Calculated properties

| formula | system | method | remark | result |
|---|---|---|---|---|
| underdense amorphous InGaZnO4 of density 5.53 g/cm³ | In atom (bonded to 5 O; 3.68 Å from the defect) at interstitial H (charge -1; as H on metal; nearest metals Zn at 1.8 Å, In at 1.9 Å, Zn at 2.5 Å, Ga at 2.8 Å and In at 3.1 Å) | HSE06 on r²SCAN geometries | such values missed their lab check, which had only other elements; a learned potential made the glass; usually not the lowest form at this charge; the sign means little, as η is near 1 | nuclear quadrupole interaction constant C_Q(¹¹⁵In) 129 MHz |
| a-InGaZnO (In:Ga:Zn = 10:1:1) | In atom (bonded to 6 O; 3.53 Å from the defect) at interstitial H (charge +1; as a hydroxyl; nearest metals In at 2.5 Å, In at 2.6 Å, Zn at 2.8 Å, In at 3.1 Å and Ga at 3.3 Å) | r²SCAN | such values missed their lab check, which had only other elements; a learned potential made the glass | nuclear quadrupole interaction constant C_Q(¹¹⁵In) -226 MHz; quadrupole asymmetry parameter η 0.75 |
| amorphous In-Ga mixed oxide with a molar In-to-Ga ratio of 3:1 | In atom (bonded to 5 O; 2.05 Å from the defect) at an O vacancy (charge 0; the missing O was bonded to 4 In; nearest metals In at 1.9 Å, In at 2.1 Å, In at 2.3 Å, In at 3.0 Å and Ga at 3.2 Å) | LAK on r²SCAN geometries | such values missed their lab check, which had only other elements; a learned potential made the glass; it may ionize in a larger cell | nuclear quadrupole interaction constant C_Q(¹¹⁵In) 103 MHz |
| amorphous In-Ga-Zn oxide (In:Ga:Zn = 4:2:3) | In atom (bonded to 6 O at 2.10 to 2.21 Å), defect-free, quenched sample 4 | LAK on r²SCAN geometries | such values missed their lab check, which had only other elements; a learned potential made the glass | nuclear quadrupole interaction constant C_Q(¹¹⁵In) 115 MHz |
| a-InGaZnO (In:Ga:Zn = 2:1:2) | In atom (bonded to 6 O at 2.10 to 2.46 Å), pristine, quenched model 2 | r²SCAN with semicore states | such values missed their lab check, which had only other elements; a learned potential made the glass | nuclear quadrupole interaction constant C_Q(¹¹⁵In) 290 MHz |
| amorphous In-Zn mixed oxide with a molar In-to-Zn ratio of 1:3 | In atom (bonded to 5 O; 2.57 Å from the defect) at an O vacancy (charge +2; the missing O was bonded to 2 In and 2 Zn; nearest metals Zn at 1.8 Å, Zn at 2.4 Å, In at 2.6 Å, Zn at 2.6 Å and In at 2.7 Å) | LAK on r²SCAN geometries | such values missed their lab check, which had only other elements; a learned potential made the glass; the sign means little, as η is near 1 | nuclear quadrupole interaction constant C_Q(¹¹⁵In) 121 MHz |
| amorphous In-Ga mixed oxide with a molar In-to-Ga ratio of 1:1 | In atom (bonded to 4 O and 1 H; to 5 O without the defect; 1.97 Å from the defect) at an O vacancy holding one H (charge -1; as H on metal; the missing O was bonded to 3 In; nearest metals In at 1.6 Å, In at 2.1 Å, Ga at 3.1 Å, In at 3.5 Å and In at 3.6 Å) | r²SCAN | such values missed their lab check, which had only other elements; a learned potential made the glass; it may ionize in a larger cell; metals trap two of the electrons, and in HSE06 such forms are almost never as stable as charge +1 | nuclear quadrupole interaction constant C_Q(¹¹⁵In) 282 MHz; quadrupole asymmetry parameter η 0.73 |
| amorphous In-Ga-Zn oxide (In:Ga:Zn = 3:1:2) | In atom (bonded to 6 O at 2.11 to 2.33 Å), defect-free, quenched sample 3 | r²SCAN with semicore states | such values missed their lab check, which had only other elements; a learned potential made the glass | nuclear quadrupole interaction constant C_Q(¹¹⁵In) -174 MHz |